r²SCAN predicts that Mg5Tl2In12Si5As4P20 in I-4, No. 82 has a volume of 24 Å³/atom. HSE predicts that Ba2CaO2I2 in I4/mmm has a computed band gap of 4.4 eV. HSE06, of the electrons alone, at long wavelengths predicts that Y2HfO5 in C2/c, No. 15 has a birefringence of 0.071 and a refractive index of 1.926. HSE06+D3 gives Ba4LaAsS4 in I4/m a volume of 31 Å³/atom. r2SCAN+rVV10 predicts that Cd31ReTe24Se8 in Cmm2, No. 35 has a largest atomic moment of 2.83 μB, a magnetisation of 0.03 T and a lead of parallel spins over the best other order of 2 meV per magnetic atom. rev-vdW-DF2 gives Cu2SeBr in R3m, No. 160 a volume of 22 Å³/atom. r²SCAN predicts that the H interstitial (H_{i}) in MoReB2 in I41md, No. 109 has a binding energy of one added H atom of -1.46 eV, a volume that one added H atom takes up of 3.9 Å³ and a change of the cell's net moment with one H atom added of 0.00 μB. r²SCAN predicts that Sr2CoTaO6 in P63/mmc, No. 194 has a shear modulus of 93 GPa and a Young's modulus of 236 GPa. r²SCAN predicts that the (-111) surface plane of YIn7Ge7O24(CO4) in P1, No. 1 has a surface energy of 1.1 J/m2. a calculation of effective masses (r2SCAN on HSE06's structure, without spin-orbit coupling) predicts that GaB2N3 in Cmc21, No. 36 has a distance from the electrons' edge to the other spin's of 0.00 eV, an electrons' distance to the next band at their edge of 1.23 eV, a holes' least distance to the next band, among the states near their edge of 0.00 eV, a hole mass in the lightest direction of 0.93 mₑ, a hole mass in the heaviest direction of 1.46 mₑ and a distance from the holes' edge to the other spin's of 0.00 eV. HSE06+D3 predicts that Lu2Te3 in R-3m has a net moment of 0.0 μB/atom. r²SCAN predicts that Cs2ZrW3O12 in P4332, No. 212 has a net moment of 0.0 μB/atom. HSE gives Y(O2)(OH)·3H2O in P21/m a computed least direct gap of 5.86 eV. r²SCAN gives Zr19Te20 in P63/mmc a net moment of 0.0 μB/atom. r²SCAN gives SrY2ZrN4 in Cmmm, No. 65 a volume of 15 Å³/atom. r²SCAN predicts that Ta3In in P4/nmm has a net moment of 0.0 μB/atom. r²SCAN predicts that Ta4InB4 in Cmcm, No. 63 has a density of 12.74 g/cm³, an energy above competing phases of 86 meV/atom, a cohesive energy of 7.25 eV/atom and a states at Fermi level of 0.29 per eV per atom. r2SCANh predicts that Sc2Se2S in C2/m, No. 12 has a net moment of 0.0 μB/atom. the Bethe-Salpeter equation (on r2SCAN's bands) gives orthorhombic YAlO3 a binding energy of the lowest singlet exciton by the Bethe-Salpeter equation of 0.698 eV, a height of the first bright exciton above the lowest singlet of 75 meV, a separation of the lowest singlet from the first that isn't dark of 75 meV, a total oscillator strength of the first bright exciton of 0.39 per nm³, a best-polarised oscillator strength of the first bright exciton of 1.2 per nm³ and a height of the lowest singlet exciton above the lowest triplet of 75.0 meV. r²SCAN gives a neutral Zn vacancy (V_{Zn}) in ZnTi2N3 in R3m, No. 160 (Zn-rich) a defect formation energy of 0.3 eV. r2SCAN+rVV10 predicts that the (041) surface plane of VTe3 in Cmcm, No. 63 has a surface energy of 0.3 J/m2. r²SCAN gives the (001) surface plane of BaNi2P4 in Cccm, No. 66 (ISPIN = 1) a work function of 2.8 eV. r2SCAN+rVV10 predicts that Cs3C14 in P-1, No. 2 has a density of 4.27 g/cm³, an energy above competing phases of 39 meV/atom, a cohesive energy of 6.53 eV/atom and a states at Fermi level of 0.29 per eV per atom. r2SCAN+rVV10 gives Bi2S3 in P21/c, No. 14 a computed least direct gap of 0.90 eV. Experimentally, Bi2S3 (Pnma) has a smallest direct gap of 1.7 eV (electrodeposited film).